F4 Ge1 In2 (I4/mmm); DFT (LDA); volume 16.0 Å³/atom
Al1 Hf2 N3 (Immm); DFT-PBEsol; energy of formation -1.54 eV/atom
Cu1 Hg2 In1 Te4 (Cm), +1.2% equibiaxial strain in (010); DFT-PBEsol; lowest optical phonon at the zone centre (negative if imaginary) 21.28 cm⁻¹
Ge2 S1 Sn2 Te3 (Pm); DFT (LDA); calculated band gap 0.38 eV
Fe1 Ir1 Mn1 Sn1 (Pmmm); DFT-PBEsol; density 12.16 g/cm³; mean distance to the nearest neighbour 2.709 Å; lattice constant a 3.774 Å; lattice constant b 3.888 Å; lattice constant c 3.926 Å; mean distance from the Fe site to its 12 nearest neighbours 2.732 Å
Fe1 Mn1 Zn4 (P4/mmm), under uniaxial strain of +0.8% in the [100] direction; BLYP; net moment 0.86 μB/atom
Ge1 Si1 (P-4m2), under uniaxial strain of +2% in the [100] direction; DFT-r2SCAN; calculated band gap 0.43 eV; vs experiment: Si0.5Ge0.5 (alloy, amorphous): optical gap 1.45 eV (film, hydrogenated a-Si,Ge:H, about 50 at.% Ge, glow discharge, Tauc plot)
Fe1 Na1 O3 (R-3c), in the unit cell of NaRuO3; PBEsol+DMFT; calculated band gap 0.24 eV